DFT results

r2SCAN meta-GGA gives orthorhombic Ca8Rh3Au2 (space group No. 65) an imaginary dielectric function ε2 (interband only) at 3 eV of 6.0 and an imaginary dielectric function ε2 (interband only) at 5 eV of 5.2.
r2SCAN meta-GGA gives monoclinic Y6N3SeS2 (space group No. 12) an imaginary dielectric function ε2 (interband only) at 3 eV of 1.8 and an imaginary dielectric function ε2 (interband only) at 5 eV of 6.0.
r2SCAN meta-GGA predicts that Ag3Zn2 (space group Fdd2) has an imaginary dielectric function ε2 (interband only) at 0.5 eV of 38, an imaginary dielectric function ε2 (interband only) at 0.75 eV of 29, an imaginary dielectric function ε2 (interband only) at 1 eV of 35, an imaginary dielectric function ε2 (interband only) at 1.25 eV of 45, an imaginary dielectric function ε2 (interband only) at 1.5 eV of 24 and an imaginary dielectric function ε2 (interband only) at 2 eV of 20.
r2SCAN meta-GGA predicts that tetragonal SrPt4Si4 (space group No. 87) has an imaginary dielectric function ε2 (interband only) at 0.5 eV of 21, an imaginary dielectric function ε2 (interband only) at 0.75 eV of 8.5, an imaginary dielectric function ε2 (interband only) at 1 eV of 7.8, an imaginary dielectric function ε2 (interband only) at 1.25 eV of 8.9, an imaginary dielectric function ε2 (interband only) at 1.5 eV of 8.6 and an imaginary dielectric function ε2 (interband only) at 2 eV of 9.0.
r2SCAN meta-GGA predicts that LaAu2As2 (space group I4/mmm) has an imaginary dielectric function ε2 (interband only) at 0.5 eV of 43, an imaginary dielectric function ε2 (interband only) at 0.75 eV of 31, an imaginary dielectric function ε2 (interband only) at 1 eV of 20, an imaginary dielectric function ε2 (interband only) at 1.25 eV of 13, an imaginary dielectric function ε2 (interband only) at 1.5 eV of 11 and an imaginary dielectric function ε2 (interband only) at 2 eV of 17.
r2SCAN meta-GGA predicts that tetragonal La2ScPt4Al3 (space group No. 115) has an imaginary dielectric function ε2 (interband only) at 3 eV of 8.8 and an imaginary dielectric function ε2 (interband only) at 5 eV of 8.1.
r2SCAN meta-GGA gives tetragonal Cu6TiNbS8 (space group No. 115) an imaginary dielectric function ε2 (interband only) at 3 eV of 6.7 and an imaginary dielectric function ε2 (interband only) at 5 eV of 3.5.
r2SCAN meta-GGA predicts that orthorhombic Sr2PdAuAl4 (space group No. 38) has an imaginary dielectric function ε2 (interband only) at 3 eV of 10 and an imaginary dielectric function ε2 (interband only) at 5 eV of 4.4.
r2SCAN meta-GGA gives U2RhC2 (space group I4/mmm) an imaginary dielectric function ε2 (interband only) at 0.5 eV of 49, an imaginary dielectric function ε2 (interband only) at 0.75 eV of 45, an imaginary dielectric function ε2 (interband only) at 1 eV of 35, an imaginary dielectric function ε2 (interband only) at 1.25 eV of 31, an imaginary dielectric function ε2 (interband only) at 1.5 eV of 22 and an imaginary dielectric function ε2 (interband only) at 2 eV of 20.
r2SCAN meta-GGA predicts that Ga7Al2 (space group P-31m) has an imaginary dielectric function ε2 (interband only) at 3 eV of 3.6 and an imaginary dielectric function ε2 (interband only) at 5 eV of 0.77.
r2SCAN meta-GGA gives orthorhombic YAuAl (space group No. 62) an imaginary dielectric function ε2 (interband only) at 3 eV of 9.1 and an imaginary dielectric function ε2 (interband only) at 5 eV of 8.3.
r²SCAN+rVV10 gives ZrTeS (space group P3m1) an imaginary dielectric function ε2 (interband only) at 3 eV of 5.1 and an imaginary dielectric function ε2 (interband only) at 5 eV of 8.9.
r2SCAN meta-GGA predicts that orthorhombic Ca2Zn3 (space group No. 71) has an imaginary dielectric function ε2 (interband only) at 3 eV of 4.3 and an imaginary dielectric function ε2 (interband only) at 5 eV of 4.7.
r2SCAN meta-GGA gives MgFeP (space group P4/nmm) an imaginary dielectric function ε2 (interband only) at 0.5 eV of 9.5, an imaginary dielectric function ε2 (interband only) at 0.75 eV of 7.9, an imaginary dielectric function ε2 (interband only) at 1 eV of 6.0, an imaginary dielectric function ε2 (interband only) at 1.25 eV of 7.1, an imaginary dielectric function ε2 (interband only) at 1.5 eV of 9.1 and an imaginary dielectric function ε2 (interband only) at 2 eV of 16.
r2SCAN meta-GGA gives monoclinic NbPd2Au (space group No. 6) an imaginary dielectric function ε2 (interband only) at 3 eV of 24 and an imaginary dielectric function ε2 (interband only) at 5 eV of 8.0.
r2SCAN meta-GGA predicts that TiTa6Ru5 (space group Cmmm) has an imaginary dielectric function ε2 (interband only) at 3 eV of 21 and an imaginary dielectric function ε2 (interband only) at 5 eV of 15.
r2SCAN meta-GGA predicts that tetragonal Pd8Bi (space group No. 139) has an imaginary dielectric function ε2 (interband only) at 0.5 eV of 114, an imaginary dielectric function ε2 (interband only) at 0.75 eV of 80, an imaginary dielectric function ε2 (interband only) at 1 eV of 53, an imaginary dielectric function ε2 (interband only) at 1.25 eV of 35, an imaginary dielectric function ε2 (interband only) at 1.5 eV of 29 and an imaginary dielectric function ε2 (interband only) at 2 eV of 19.
r²SCAN+U predicts that AgNiF4 (space group Cmmm) has an imaginary dielectric function ε2 (interband only) at 0.5 eV of 5.9, an imaginary dielectric function ε2 (interband only) at 0.75 eV of 4.1, an imaginary dielectric function ε2 (interband only) at 1 eV of 0.50, an imaginary dielectric function ε2 (interband only) at 1.25 eV of 0.16, an imaginary dielectric function ε2 (interband only) at 1.5 eV of 2.7 and an imaginary dielectric function ε2 (interband only) at 2 eV of 1.6.
r2SCAN meta-GGA predicts that Ba3In4Ge2 (space group C2/m) has an imaginary dielectric function ε2 (interband only) at 3 eV of 13 and an imaginary dielectric function ε2 (interband only) at 5 eV of 6.2.
r²SCAN+rVV10 gives monoclinic La4BBrCl4 (space group No. 12) an imaginary dielectric function ε2 (interband only) at 0.5 eV of 6.4, an imaginary dielectric function ε2 (interband only) at 0.75 eV of 1.6, an imaginary dielectric function ε2 (interband only) at 1 eV of 3.1, an imaginary dielectric function ε2 (interband only) at 1.25 eV of 6.3, an imaginary dielectric function ε2 (interband only) at 1.5 eV of 6.1 and an imaginary dielectric function ε2 (interband only) at 2 eV of 3.3.
r²SCAN+rVV10 gives monoclinic Ra3In2Bi4 (space group No. 12) an imaginary dielectric function ε2 (interband only) at 0.5 eV of 7.4, an imaginary dielectric function ε2 (interband only) at 0.75 eV of 9.0, an imaginary dielectric function ε2 (interband only) at 1 eV of 16, an imaginary dielectric function ε2 (interband only) at 1.25 eV of 14, an imaginary dielectric function ε2 (interband only) at 1.5 eV of 11 and an imaginary dielectric function ε2 (interband only) at 2 eV of 13.
r2SCAN meta-GGA predicts that Hf2Ga3Al (space group Cmmm) has an imaginary dielectric function ε2 (interband only) at 3 eV of 21 and an imaginary dielectric function ε2 (interband only) at 5 eV of 11.
r2SCAN meta-GGA predicts that orthorhombic Mg3Ag3Al2 (space group No. 71) has an imaginary dielectric function ε2 (interband only) at 0.5 eV of 104, an imaginary dielectric function ε2 (interband only) at 0.75 eV of 65, an imaginary dielectric function ε2 (interband only) at 1 eV of 46, an imaginary dielectric function ε2 (interband only) at 1.25 eV of 40, an imaginary dielectric function ε2 (interband only) at 1.5 eV of 37 and an imaginary dielectric function ε2 (interband only) at 2 eV of 19.
r2SCAN meta-GGA gives Nb2Co2Ga (space group P4/mbm) an imaginary dielectric function ε2 (interband only) at 3 eV of 24 and an imaginary dielectric function ε2 (interband only) at 5 eV of 12.
r2SCAN meta-GGA gives hexagonal Mg2Pd6Te (space group No. 189) an imaginary dielectric function ε2 (interband only) at 3 eV of 9.4 and an imaginary dielectric function ε2 (interband only) at 5 eV of 5.4.
r2SCAN meta-GGA gives La2PdCuGe4 (space group Amm2) an imaginary dielectric function ε2 (interband only) at 0.5 eV of 76, an imaginary dielectric function ε2 (interband only) at 0.75 eV of 49, an imaginary dielectric function ε2 (interband only) at 1 eV of 42, an imaginary dielectric function ε2 (interband only) at 1.25 eV of 28, an imaginary dielectric function ε2 (interband only) at 1.5 eV of 21 and an imaginary dielectric function ε2 (interband only) at 2 eV of 18.
r2SCAN meta-GGA predicts that Y4P3S (space group I4/mmm) has an imaginary dielectric function ε2 (interband only) at 3 eV of 7.5 and an imaginary dielectric function ε2 (interband only) at 5 eV of 8.1.
r2SCAN meta-GGA predicts that orthorhombic Ca2RhCu2 (space group No. 71) has an imaginary dielectric function ε2 (interband only) at 3 eV of 8.5 and an imaginary dielectric function ε2 (interband only) at 5 eV of 4.0.
r2SCAN meta-GGA gives Pd6AgSb (space group P4/mmm) an imaginary dielectric function ε2 (interband only) at 0.5 eV of 75, an imaginary dielectric function ε2 (interband only) at 0.75 eV of 65, an imaginary dielectric function ε2 (interband only) at 1 eV of 48, an imaginary dielectric function ε2 (interband only) at 1.25 eV of 35, an imaginary dielectric function ε2 (interband only) at 1.5 eV of 27 and an imaginary dielectric function ε2 (interband only) at 2 eV of 20.
r2SCAN meta-GGA predicts that Ca2ZnP (space group Amm2) has an imaginary dielectric function ε2 (interband only) at 3 eV of 7.7 and an imaginary dielectric function ε2 (interband only) at 5 eV of 6.2.
r²SCAN+rVV10 gives tetragonal BaAgBi2 (space group No. 129) an imaginary dielectric function ε2 (interband only) at 3 eV of 13 and an imaginary dielectric function ε2 (interband only) at 5 eV of 5.9.
r2SCAN meta-GGA predicts that cubic HfPtCuZn (space group No. 216) has an imaginary dielectric function ε2 (interband only) at 0.5 eV of 55, an imaginary dielectric function ε2 (interband only) at 0.75 eV of 26, an imaginary dielectric function ε2 (interband only) at 1 eV of 31, an imaginary dielectric function ε2 (interband only) at 1.25 eV of 33, an imaginary dielectric function ε2 (interband only) at 1.5 eV of 22 and an imaginary dielectric function ε2 (interband only) at 2 eV of 8.4.